ScInSb2B3N3Te6 (space group P3) by HSE06 with spin-orbit coupling => share of the conduction edge's spins on one axis in HSE06 50 %, spin splitting at the conduction edge in HSE06 0.000 meV, band gap with spin-orbit coupling in HSE06 0.11 eV, spin splitting at the valence edge in HSE06 0.000 meV, linear coefficient of the valence edge's spin splitting in HSE06 0.01 eV Å, linear coefficient of the conduction edge's spin splitting in HSE06 0.23 eV Å
KHgI3 (space group Pna21) by HSE06 with spin-orbit coupling => share of the conduction edge's spins on one axis in HSE06 97 %, spin splitting at the conduction edge in HSE06 3 meV, band gap with spin-orbit coupling in HSE06 2.60 eV, share of the valence edge's spins on one axis in HSE06 62 %, spin splitting at the valence edge in HSE06 2 meV, Rashba coefficient of the valence edge in HSE06 0.07 eV Å
PbAl9P9Te2S36 (space group P1) by HSE06 with spin-orbit coupling => share of the conduction edge's spins on one axis in HSE06 63 %, spin splitting at the conduction edge in HSE06 304 meV, band gap with spin-orbit coupling in HSE06 1.02 eV, share of the valence edge's spins on one axis in HSE06 99 %, spin splitting at the valence edge in HSE06 20 meV, linear coefficient of the valence edge's spin splitting in HSE06 0.48 eV Å
PbGeTe2 (space group R3m) by HSE06 with spin-orbit coupling => share of the conduction edge's spins on one axis in HSE06 62 %, spin splitting at the conduction edge in HSE06 102 meV, band gap with spin-orbit coupling in HSE06 0.51 eV, spin splitting at the valence edge in HSE06 137 meV, linear coefficient of the conduction edge's spin splitting in HSE06 2.46 eV Å, overall share of the conduction edge's spins on one axis in HSE06 61 %
TlBa2BiAsF5 (space group P3m1) by HSE06 with spin-orbit coupling => share of the conduction edge's spins on one axis in HSE06 50 %, spin splitting at the conduction edge in HSE06 137 meV, band gap with spin-orbit coupling in HSE06 0.56 eV, share of the valence edge's spins on one axis in HSE06 50 %, spin splitting at the valence edge in HSE06 8 meV, linear coefficient of the valence edge's spin splitting in HSE06 0.29 eV Å
Bi2SF4 (space group R3m) by HSE06 with spin-orbit coupling => share of the conduction edge's spins on one axis in HSE06 50 %, spin splitting at the conduction edge in HSE06 6 meV, band gap with spin-orbit coupling in HSE06 2.59 eV, share of the valence edge's spins on one axis in HSE06 50 %, spin splitting at the valence edge in HSE06 23 meV, linear coefficient of the valence edge's spin splitting in HSE06 0.17 eV Å